Ir incorporated on the Hf sublattice in m-HfO2 was studied in DFT (r2SCAN) (remark: the spin is unsure), where its unpaired-spin count for q = -5 equals 0.0.
Within DFT (r2SCAN), amorphous tin zinc oxide (Sn:Zn = 1:2 in atomic ratio) with interstitial hydrogen (remark: a learned potential made the glass; not checked against measurements; some of its traps are shallow in r2SCAN, and may ionise in a larger cell) is found to have a standard deviation over sites of the energy difference ΔE (hydroxyl adjacent to two trapped electrons minus hydride) at charge -1 of 0.30 eV.
the Ir(001)/BaTiO3(001)/SrRuO3(001) capacitor, listed top to bottom, with SrO-ended SrRuO3 and tetragonal P4mm BaTiO3, in short circuit (17 cation planes, TiO2-terminated, cubic perovskite SrRuO3 and fcc Ir electrodes strained to the film, abrupt single-domain model, P down, away from the top interface) was studied in LDA on r2SCAN+rVV10 geometries (remark: the same calculation in HSE06 missed its lab check; sensitive to spin; a band edge is near the Fermi level in r2SCAN+rVV10, so carriers may spill into the film), where its electron barrier height for polarization directed away from the interface equals 0.28 eV, its n-type Schottky barrier with polarisation pointing towards the interface equals -0.04 eV, its hole SBH at the interface on the tail side of the polarization vector equals 1.49 eV and its Φp (P pointing toward the interface) equals 1.81 eV.
The reaction Si(SiH3)4(g) → Si(SiH3)3* + SiH3* (dissociative adsorption) at the two atoms of one dimer (bare Ge and bare Ge) on 2×1-reconstructed Ge(001), otherwise H-terminated (surface supercell of 2.56 nm²) was studied in r2SCAN+rVV10, where its TS bond distance Si-Ge, shorter of the two bonds formed in the reaction equals 2.55 Å, its TS bond distance Si-Ge, longer of the two bonds formed in the reaction equals 3.03 Å, its R(Si-Si) in the transition-state geometry, bond broken equals 2.50 Å and its lower bound on the imaginary vibrational wavenumber of the transition state equals 181 cm^-1.
Within PBE0-D3(BJ)/SMD//B3LYP-D4, the aqueous reaction Zn(OH)(H2O)2-OSn(OH)3 + H3PO4 (Zn-O scission, cluster model of In, Ga, Zn or Sn oxide, e.g. IGZO, ITO) (3 additional explicit water molecules, 1 M etchant, pathway in which the metal first binds the incoming group) (remark: this method missed its lab check; the metal has fewer neighbors than in many solids, so may react far more easily than its film; the metal may hold too few waters; ωB97M-V's barriers on metals are below measured ones; forms with a further bridge, which can be much lower, were left out) is found to have an activation free energy at 25 °C (largest rise from the reactants or any earlier minimum) of 17.4 kJ mol⁻¹ and a base-10 logarithm of the per-bond Eyring rate in s⁻¹ at 25 °C and an etchant concentration of 1 mol L⁻¹ of 9.7.
An O atom (bonded to 2 In, 1 Ga and 1 Zn; 3.44 Å from the defect) at interstitial H (charge +1; as a hydroxyl; nearest metals In at 2.5 Å, In at 2.6 Å, Ga at 2.6 Å, Zn at 2.7 Å and In at 2.7 Å) in amorphous In-Ga-Zn oxide (In:Ga:Zn = 2:1:3) was studied in DFT (r2SCAN) (remark: not checked against measurements; a learned potential made the glass; without the cell's charged background, about 0.2 eV higher per unit of positive charge; with the core hole its sign may differ), where its O 1s binding energy shift without final-state effects, relative to the O average in the defect-free film equals 0.12 eV and its initial-state oxygen 1s core-electron binding energy minus that of the same atom without the defect equals 0.11 eV.
Within DFT (r2SCAN), an In atom (bonded to 6 O; 3.85 Å from the defect) at an O vacancy with one H 2.1 Å away (charge -1; as H on metal; the missing O was bonded to 2 Ga and 1 Zn; the metals nearest to the vacant site are Ga at 1.4 Å, Ga at 1.4 Å, Zn at 2.1 Å, In at 3.1 Å and Zn at 3.1 Å) in amorphous In-Ga-Zn-O (In:Ga:Zn = 1:1:2) (remark: not checked against measurements; a learned potential made the glass; metals trap two of the electrons, and in HSE06 such forms are almost never as stable as charge +1; without the cell's charged background, about 0.2 eV higher per unit of positive charge; with the core hole its sign may differ) is found to have an In 1s binding energy shift without final-state effects, relative to the In average in the defect-free film of -0.14 eV and an initial-state indium 1s core-electron binding energy minus that of the same atom without the defect of -0.41 eV.
An O atom (bonded to 2 In and 1 Ga; to 3 In and 1 Ga without the defect; 1.74 Å from the defect) at interstitial H (charge +1; as a hydroxyl; nearest metals Ga at 2.2 Å, Ga at 2.5 Å, In at 2.7 Å, In at 2.8 Å and Ga at 2.8 Å) in amorphous In-Ga oxide (In:Ga = 2:1) was studied in LAK on r2SCAN geometries (remark: such values missed their lab check; a learned potential made the glass), where its NQCC C_Q for ¹⁷O equals 3.81 MHz.
The reaction As-Se + H2 → As-H + H-Se of one molecule with one As-Se bond in amorphous As2Se3 (mean over 3 typical bonds) was studied in PBE0-D3(BJ) on r2SCAN+rVV10 geometries (remark: barely checked against measurements; a learned potential made the glass; probably about 0.2 eV too low, to judge by coupled cluster on molecules; many such bonds gave no path; at some sites the attacked bond doesn't fully break), where its barrier height ΔE‡ relative to the infinitely separated molecule and glass equals 1.78 eV and its activation energy Ea from the lowest-energy pre-reaction state at the bond equals 1.53 eV.
Within DFT-PBEsol, Ag3Sn (Pmmn) (D0a, b < c < a, (001)[010] shear, other stress components relaxed) is found to have a shear stress (true) at 13% applied shear strain of 2.74 GPa, a shear stress (true) at 14% applied shear strain of 2.60 GPa and a shear stress (true) at 17.5% applied shear strain of -0.70 GPa.
Within harmonic transition-state theory on optB88-vdW//rev-vdW-DF2, the reaction Ru(acac)3* → Ru(acac)2* + acac* on Ru(10-15) precovered with 4.1 CH3 per nm² (1.69 nm² cell, acac: acetylacetonate) (remark: the same calculation in rev-vdW-DF2 missed its lab check on clean surfaces' barriers; may be too fast, as any rise to the separated fragments isn't counted) is found to have a log10(kf/s⁻¹) at 200 °C of 9.6, a log10(kf/s⁻¹) at 300 °C of 10.0 and a log10(kf/s⁻¹) at 400 °C of 10.3.
loss of a C atom from CCCHCHCC* to the Ir(100) surface, leaving CCHCHCC* + C* was studied in harmonic transition-state theory on optB88-vdW//rev-vdW-DF2 (remark: the same calculation in rev-vdW-DF2 missed its lab check on barriers), where its log10(kf/s⁻¹) at 200 °C equals -0.7, its log10(kf/s⁻¹) at 300 °C equals 1.7, its log10(kf/s⁻¹) at 400 °C equals 3.4 and its log10 of the reverse rate coefficient in s⁻¹ per surface site at 300 °C, for unit coverages of the reacting species equals 1.2.